Calculated properties

When the aqueous equilibrium [Hf(OH)4(H2O)2] + C3H7NO2 ⇌ [Hf(C3H6NO2)(OH)3(H2O)] + 2 H2O (ligand, in any protonation state: β-alaninate) is calculated with PBE0-D3(BJ)/SMD//B3LYP-D4 with no outer waters (remark: not checked against measurements, and ωB97M-V/SMD's mean absolute error on binding constants is 8.1 log units), the log10 of the equilibrium constant at 25 °C is 5.2.